DFT results

At the PET-OMat-S (machine-learned potential) level, hexagonal W2Zr3N5 (space group No. 187) shows an elastic constant C44 of 145.3 GPa, a Poisson's ratio (Hill average) of 0.241, a longitudinal speed of sound in a polycrystal of 6.939 km/s, a transverse speed of sound in a polycrystal of 4.051 km/s and an elastic Debye temperature of 593.5 K.
At the SevenNet-l3i5 (machine-learned potential) level, Na2BePbP2 (space group P3m1) shows an elastic constant C44 of 9.92 GPa and a Poisson's ratio (Hill average) of 0.291.
At the PET-OMat-S (machine-learned potential) level, PtNi3Ge2 (space group P3m1) shows an elastic constant C44 of 32.36 GPa, a Poisson's ratio (Hill average) of 0.406, a longitudinal speed of sound in a polycrystal of 4.304 km/s, a transverse speed of sound in a polycrystal of 1.715 km/s and an elastic Debye temperature of 245.2 K.
At the r²SCAN level, trigonal Nb3Ta2Mo4 (space group No. 164) shows an elastic constant C44 of 96.93 GPa, a Poisson's ratio (Hill average) of 0.358, a longitudinal speed of sound in a polycrystal of 5.298 km/s, a transverse speed of sound in a polycrystal of 2.489 km/s and an elastic Debye temperature of 325.7 K.